Simulation summary

Crystal	System	Method	Remark	Result
decomposition of surface-bound CH$_3$C(O)CHC(CH$_2$)O to surface-bound CH$_2$C(O)CHC(CH$_2$)O and hydrogen adatom on Rh(211)	-	harmonic transition-state theory on r2SCAN+rVV10//rev-vdW-DF2	the same calculation in rev-vdW-DF2 missed its lab check on barriers; the slab's lower magnetic state isn't used	log10 k$_{fwd}$ (s⁻¹) at 200 °C 8.8; log10 k$_{fwd}$ (s⁻¹) at 300 °C 9.5; log10 k$_{fwd}$ (s⁻¹) at 400 °C 9.9; log10 of the reverse rate constant in s⁻¹ at 300 °C, per site at unit coverages 5.6
the reaction cyclo[CCHCHCHCHCH]* → cyclo[CCCHCHCHCH]* + H* on Mo(110)	-	harmonic transition-state theory on rev-vdW-DF2	this method missed its lab check on barriers	log10 k$_{fwd}$ (s⁻¹) at 200 °C 5.5; log10 k$_{fwd}$ (s⁻¹) at 300 °C 6.9; log10 k$_{fwd}$ (s⁻¹) at 400 °C 7.9; log10 of the reverse rate constant in s⁻¹ at 300 °C, per site at unit coverages 2.5
c-[C(C(CH$_3$)$_2$)CHCHC(CH$_2$)CHCH]* + O* → c-[C(C(CH$_2$)(CH$_3$))CHCHC(CH$_2$)CHCH]* + OH* on Ru(0001)	-	harmonic transition-state theory on optB88-vdW//rev-vdW-DF2	the same calculation in rev-vdW-DF2 missed its lab check on barriers; the barrier may be too low, as DFT didn't follow the whole path	log₁₀(k$_1$/s⁻¹), forward step, per site with θ = 1 for each adsorbed reactant, T = 200 °C -0.1; log₁₀(k$_1$/s⁻¹), forward step, per site with θ = 1 for each adsorbed reactant, T = 300 °C 2.2; log₁₀(k$_1$/s⁻¹), forward step, per site with θ = 1 for each adsorbed reactant, T = 400 °C 3.8; log10 of the reverse rate constant in s⁻¹ at 300 °C, per site at unit coverages 4.6
reaction Ir(cod)(Cp)* → Ir(cyclo[CCHCHCHCH])(cod)* + H* on Ir(211)	cod: 1,5-cyclooctadiene	harmonic transition-state theory on optB88-vdW//rev-vdW-DF2	the same calculation in rev-vdW-DF2 missed its lab check on barriers	log10 k$_{fwd}$ (s⁻¹) at 200 °C 6.4; log10 k$_{fwd}$ (s⁻¹) at 300 °C 7.6; log10 k$_{fwd}$ (s⁻¹) at 400 °C 8.5; log10 of the reverse rate constant in s⁻¹ at 300 °C, per site at unit coverages -19.8; log10 of the reactive sticking probability at 300 °C 0.0